Calculated properties

1. ZrHf₂S₄Se₂ [P1, No. 1], scandium-on-zirconium substitution, 1-in-4 replacement: r2SCAN+D3(BJ) substitutional energy 0.4 eV
2. Cd₂Mg₂CsAs₃ [Pmmm, No. 47], silver-on-cadmium substitution, 1-in-8 replacement: DFT-LDA (remark: doubtful: it includes the strain energy of another functional's geometry) substitutional energy 0.8 eV
3. InSc₃S₆ [R3, No. 146], selenium-on-sulfur substitution (site 2 of 2), 1-in-24 replacement: r2SCAN meta-GGA substitutional energy 0.4 eV
4. L12 Pt₃Co, molybdenum-on-platinum substitution, 1-in-24 replacement: DFT (PBEsol) substitutional energy -0.8 eV
5. AlIn₆Sb₇ [I4̄m2, No. 119], germanium-on-indium substitution (site 1 of 3), 1-in-12 replacement: MACE-MPA-0 (machine-learned potential) substitutional energy 0.8 eV
6. beta1-AlCu₃, ruthenium-on-aluminum substitution, 1-in-8 replacement: HSE06 hybrid DFT (remark: doubtful: it includes the strain energy of another functional's geometry) substitutional energy 2.3 eV
7. magnesium indium selenide (MgIn₂Se₄) [I4̄, No. 82], iodine-on-selenium substitution, 1-in-20 replacement: LAK (remark: doubtful: it includes the strain energy of another functional's geometry) substitutional energy 1.4 eV
8. La3IrPt [C2/m], Fe substituting for Pt, 1 in 6: SevenNet-0 (machine-learned potential) substitutional energy 3.3 eV